DFT results

MgCd2Te3 (space group Cmc21, orthorhombic) (uniaxial strain ε = -1.5% along [001]) was studied in DFT-PBEsol, where its calculated smallest direct gap equals 1.286 eV.
Ga4BP5 (space group R3m, rhombohedral) was studied in DD-RSH-CAM, where its calculated bandgap equals 1.4 eV.
Within OFR2, B19 TiPd (space group Pmma) is found to have an average DOS within approximately ±0.2 eV of the Fermi level of 1.101 states/eV per atom and a ⟨vF⟩ of 3.111 10⁵ m/s.
Within DFT-PBEsol, ScBC (space group P63/mmc) is found to have an e-ph resistivity at 300 K (I ∥ ab) of 5.410 μΩ-cm, a c-axis resistivity due to electron-phonon scattering at 300 K of 6.511 μΩ-cm, a dimensionless electron–phonon coupling λel-ph of 0.163 and a mean free path le of conduction electrons at 300 K of 33.77 nm.
RbK2H2F (space group I4/mmm, tetragonal) was studied in DFT-r2SCAN (remark: without LO-TO splitting), where its highest Γ-point phonon frequency equals 760 1/cm.
Ba2OsBiO6 (space group R-3, rhombohedral) was studied in r2SCAN+rVV10 (remark: not the ground state), where its formation enthalpy equals -2.1 eV/atom.
Within DFT-HSE06, SnSi7 (space group R3, rhombohedral) (+3% (0001) biaxial strain) is found to have a calculated bandgap of 0.0 eV.
Within DFT-HSE06, Mo3Co3Al2 (space group R32) (at 4 GPa) is found to have a calculated bandgap of 0.0 eV.
Within r2SCAN+D3(BJ), TaSe2 (space group R-3m) (+3% biaxial strain in the (0001) plane) is found to have a lowest zone-center optical phonon frequency (negative if imaginary) of 142.4 1/cm.
Lu2S2Te (space group P-3m1, trigonal) (constrained to the La2S2Te lattice) was studied in DFT-HSE06, where its calculated bandgap equals 2.3 eV.
diindium selenide (space group P-3m1, trigonal) was studied in MACE-MPA-0 (machine-learned potential), where its mean atomic volume equals 29 Å^3/atom.
Within DFT-r2SCAN, ZnAl4As4Se (space group R3m, rhombohedral) is found to have a CBM effective mass of 0.34 m_e.
Within SCAN, TiCrSn2O8 (space group Immm, orthorhombic) is found to have a maximum site-projected spin moment of 2.061 μB.
Within DFT-HSE06, C40 tungsten silicide (uniaxial strain ε = -0.8% along [11-20]) is found to have a calculated smallest direct gap of 1.087 eV.
Within DFT-PBEsol, CaCuGa6 (space group P4/mmm, tetragonal) is found to have a ρ of 5.999 g/cm3, a mean distance to the closest neighbouring atom of 2.583 angstrom, an a-axis length of 4.310 angstrom and a mean Cu-site bond distance (CN = 8) of 2.519 angstrom.
TaAg3 (space group P-6m2, hexagonal) was studied in DFT-r2SCAN, where its ρ equals 12.02 g/cm3, its mean distance to the closest neighbouring atom equals 2.880 angstrom, its a-axis length equals 2.880 angstrom, its lattice parameter c equals 9.706 angstrom and its mean Ag-site bond distance (CN = 12) equals 2.909 angstrom.